DFT results

* NiIr2Se4 [C2/m], -0.8% uniaxial strain along [001]: HSE06 calculated Eg 0.00 eV
* Ba3Mg6Pt3Ag2Au [Fmm2, no. 42]: PBEsol calculated Eg 0.00 eV
* Ge5Si8C [R3m], -2% biaxial strain in the (0001) plane: PBEsol calculated Eg 0.00 eV
* MnTeS2 [R-3m, no. 166], +2% biaxial strain in the (0001) plane, other dimensions held: HSE06 calculated Eg 0.00 eV
* cesium rhenium chloride CsReCl6 [R-3m, no. 166]: TPSS calculated Eg 0.00 eV
* francium sodium lithium selenide Fr2NaLiSe2 [P-4m2, no. 115], -1.5% uniaxial strain along [100]: HSE06 calculated Eg 2.67 eV
* lanthanum titanium nickel oxide La2TiNiO6 [R-3, no. 148]: PBEsol calculated Eg 0.90 eV
* SiO2 [Cc, no. 9]: HSE06 calculated Eg 7.42 eV [experimental value: SiO2 (amorphous, fused silica): band gap 8.7 eV]